Calculated properties

Formula	Symmetry	System	Functional	Remark	Result
VTiGeC	P63mc, hexagonal	-	DFT-r2SCAN	-	Curie temperature TC 86 K
PaOBr	P2/m, monoclinic	-	r2SCAN+rVV10 shifted to the HSE06 gap	-	refractive index (589 nm, nearly ⊥ ab plane) 1.62; n (λ = 589 nm, E at 9° to a) 2.46; refractive index along the b axis at 589 nm 3.94
MgMnP4O12	C2/c	at 600 K	r2SCAN+U	-	ω at 50% κph accumulation (100 nm grains) 98 cm⁻¹; ω at 90% κph accumulation (100 nm grains) 1040 cm⁻¹
SnZnPt	Pnma, orthorhombic	-	DFT-r2SCAN	-	Pt-site Vzz 8.65 ×10²¹ V/m²; ηQ(Pt) 0.37
AuAsO4	C2/c, monoclinic	O interstitial (O_i)	r2SCAN with HSE06 band edges	-	transition level ε(0/−) measured down from the CBM 0.76 eV
Sc5Ir2Ga5	Immm	193Ir Mössbauer spectrum	DFT-r2SCAN	-	ΔEQ(Ir) -2.79 mm/s; Ir-site Vzz -18.1 ×10²¹ V/m²; ηQ(Ir) 0.12
Mg3GeN	Pm-3m, cubic	-	DFT-r2SCAN	-	θCW 68 K
NiCr3(SO4)6	R3	at 300 K	r2SCAN+U	-	phonon thermal conductivity along the a axis 1.6 W m-1 K-1; lattice thermal conductivity κl in the b direction 1.6 W m-1 K-1; lattice part of the thermal conductivity along c 1.6 W m-1 K-1
RuY2Ca	P4/mmm, tetragonal	-	DFT-r2SCAN	-	worst-axis resistivity scaling figure of merit ρ0 × λ 120 ×10⁻¹⁶ Ω m²
CsInNpBr6	P312	-	r2SCAN+rVV10 shifted to the HSE06 gap	-	direct optical absorption coefficient α at λ = 589 nm 9.9 per μm
BaMgAu2Ga	I-4m2	-	DFT-r2SCAN	-	Au-site Vzz 18.6 ×10²¹ V/m²; ηQ(Au) 0.16; unsigned quadrupole coupling constant (QCC) of Au 246 MHz; highest nuclear quadrupole resonance frequency of gold 123 MHz
C8H7CuO2S	Pc, monoclinic	conduction electrons	r2SCAN with spin–orbit coupling	The undoped crystal's own electrons and holes change the coefficient by 10 μV/K or more up to 10¹⁸ per cm³ at 900 K, and the second set's often at heavier doping and lower temperature too. Those values hang on the gap, and on giving electrons and holes the same relaxation time. r2SCAN usually makes a gap too narrow. HSE06 gives these bands a gap of 2.22 eV	(S²σ/τ)_max at T = 300 K 3.3 ×10¹⁰ W/(m K² s); (S²σ/τ)_max at T = 600 K 6.7 ×10¹⁰ W/(m K² s); (S²σ/τ)_max at T = 900 K 9.3 ×10¹⁰ W/(m K² s)
BiHgCl3	P-1	-	r2SCAN+rVV10	-	unsigned quadrupole coupling constant (QCC) of Hg 249 MHz; highest nuclear quadrupole resonance frequency of mercury 128 MHz
orthorhombic calcium bismuth tantalate	-	Ta-site W (W_Ta)	r2SCAN with HSE06 band edges	-	zero-phonon line for hole capture in charge state 0 3.42 eV; Franck–Condon shift for hole capture at charge 0 0.84 eV; average phonon energy ⟨ħω⟩ for hole trapping at a defect of charge 0 85 meV; lower bound on the Huang–Rhys factor S for hole capture in charge state 0 9.9; classical barrier for nonradiative hole capture in charge state 0 1.98 eV; emission peak energy for radiative hole capture in charge state 0 2.58 eV
AuPd2Ca2	C2/c, monoclinic	-	DFT-r2SCAN	-	Au-site Vzz -20.0 ×10²¹ V/m²; ηQ(Au) 0.08; unsigned quadrupole coupling constant (QCC) of Au 265 MHz; highest nuclear quadrupole resonance frequency of gold 133 MHz
Ga4AgIrSc2	Amm2, orthorhombic	193Ir Mössbauer spectrum	DFT-r2SCAN	-	ΔEQ(Ir) 1.85 mm/s; Ir-site Vzz 12.0 ×10²¹ V/m²; ηQ(Ir) 0.09
AlRbH2	Pnma, orthorhombic	-	r2SCAN shifted to the HSE06 gap	-	direct optical absorption coefficient α at λ = 589 nm 9.8 per μm
CuPtRhNb	I-4m2, tetragonal	-	DFT-r2SCAN	-	Rh-site Vzz 1.45 ×10²¹ V/m²
ScAuTe2	P21/c, monoclinic	-	r2SCAN+rVV10	-	Au-site Vzz 20.9 ×10²¹ V/m²; ηQ(Au) 0.57; unsigned quadrupole coupling constant (QCC) of Au 277 MHz; highest nuclear quadrupole resonance frequency of gold 146 MHz
Ta2VO6	P-31m	-	r2SCAN with spin–orbit coupling	-	magnetocrystalline anisotropy coefficient 0.097 MJ/m³; magnetic anisotropy ΔE 0.064 meV per magnetic atom
CsK2ScP2O8	P-3m1, trigonal	300 K	DFT-r2SCAN	-	κL along a in a single 100 nm grain 1.8 W m-1 K-1; single-grain lattice thermal conductivity κl (b axis, 100 nm grain) 1.8 W m-1 K-1; c-axis κph within one 100 nm crystallite 0.88 W m-1 K-1
Al3NiZr2	R-3m, rhombohedral	-	DFT-r2SCAN	The state that began with all its spins parallel has moments of quite other sizes, and lies 10 meV per spin above this order in r2SCAN, which is far less than in the model. So its spins don't follow the model, and none of these values can be relied on	θCW 97 K
Co3Fe13	P4/mmm, tetragonal	-	r2SCAN with spin–orbit coupling	-	magnetocrystalline anisotropy coefficient -0.026 MJ/m³; magnetic anisotropy ΔE -0.0019 meV per magnetic atom
SnZnIrCa	Cmc21, orthorhombic	193Ir Mössbauer spectrum	DFT-r2SCAN	-	ΔEQ(Ir) 2.33 mm/s; Ir-site Vzz 15.0 ×10²¹ V/m²; ηQ(Ir) 0.21